Simulation summary

We ran transition-state theory on r2SCAN+rVV10 (no better than guessing on published processes) on the initial uptake of tricarbonyl(trimethylenemethane)ruthenium after the inhibitor (dimethylamino)trimethylsilane (100 Pa; a layer with a one-molecule gap in each cell wherever it stays) on W(110) (clean) vs. a-SiO2 (4.1 OH nm⁻²) (precursor at 10 Pa) (remark: this method missed its lab check on sticking probabilities; first steps on ideal surfaces, not a film's selectivity; one patch of a glass that a learned potential made; the reference surface relaxed to a lower form; the slab has a lower form; this approach missed its lab check on selectivity; uptake on SiO2 is rough; uptake on W(110) may be too high) and found that its log10 of the ratio of the uptake rate on W(110) to that on SiO2 at 150 °C is 18.1.